DFT (r2SCAN) gives the (001) surface of Hf2Pd3P3 (space group Pnma) a surface energy σ of 1.08 J/m².